Crystal; System; Theory; Remark; Result
interstitial H in amorphous Ga-Zn oxide (Ga:Zn = 5:1); 174-atom sample no. 4; r²SCAN; "a learned potential made the glass; not checked against measurements"; "mean relative energy of all O-site configurations vs. the lowest-energy structure found, charge +1 1.09 eV; standard deviation of the O-site energies, all sites, +1 charge state 0.36 eV"
interstitial hydrogen in low-density amorphous InGaZnO₄ (5.24 g/cm³); 168-atom model no. 4; r²SCAN; "a learned potential made the glass; not checked against measurements"; "mean relative energy of all O-site configurations vs. the lowest-energy structure found, charge +1 0.84 eV; standard deviation of the O-site energies, all sites, +1 charge state 0.35 eV"
an O vacancy in amorphous In-Ga oxide (In:Ga = 1:1); 180-atom sample no. 8; r²SCAN; "a learned potential made the glass; not checked against measurements"; "mean energy over all O sites relative to the most stable form found, charge +2, each only locally relaxed 1.85 eV; standard deviation of the site-resolved energy over all O sites for q = +2, each only locally relaxed 0.78 eV"
H interstitial in an amorphous Ga-Zn mixed oxide (Ga:Zn = 2:1 by moles of metal); 168-atom model no. 8; r²SCAN; "a learned potential made the glass; not checked against measurements"; "mean relative energy of all O-site configurations vs. the lowest-energy structure found, charge +1 0.79 eV; standard deviation of the O-site energies, all sites, +1 charge state 0.34 eV"
H interstitial in 5:1:6 (In:Ga:Zn) amorphous In-Ga-Zn oxide; 162-atom model no. 2; r²SCAN; "a learned potential made the glass; not checked against measurements"; "mean relative energy of all O-site configurations vs. the lowest-energy structure found, charge +1 0.67 eV; standard deviation of the O-site energies, all sites, +1 charge state 0.37 eV"
hydrogen interstitial (H_i) in amorphous Ga₂O₃; 180-atom model no. 1; r²SCAN; "a learned potential made the glass; not checked against measurements"; "mean relative energy of all O-site configurations vs. the lowest-energy structure found, charge +1 0.94 eV; standard deviation of the O-site energies, all sites, +1 charge state 0.34 eV"